Calculated properties

* ZnO (P6₃mc), In_Zn at the PSF on the (112̄0) plane, 1/2[11̄01] shift, net charge +1 in units of the elementary charge: HSE06 on r²SCAN geometries (remark: not checked against measurements) segregation energy at the site closest to the fault plane (negative = bound) -0.023 eV
* H transfer to the surface (SiH₃Cl* → SiH₂Cl* + H*) on the Si-terminated (112) slab of tetragonal MoSi₂ with a preadsorbed F layer of 14.5 atoms nm⁻², cell cross-section 1.24 nm^2: harmonic transition-state theory on optB88-vdW//rev-vdW-DF2 (remark: the same calculation in rev-vdW-DF2 missed its lab check on clean surfaces' barriers; the surface itself rearranges; the layer has a lower arrangement that the search missed; the layer rearranges into a higher form than its reference, and a lower one may exist; may include a further rebuilding of the surface) log10(k1/s⁻¹), forward step, T = 200 °C -2.7, log10(k1/s⁻¹), forward step, T = 300 °C -0.1, log10(k1/s⁻¹), forward step, T = 400 °C 1.7